Ir12Sn3Ge (P-42m) by PET-OMat-S (machine-learned potential) (remark: doubtful: the cell and its end members may not have kept one structure) → energy of mixing from Ir3Ge and Ir3Sn in the I4/mcm structure 30.86 meV/atom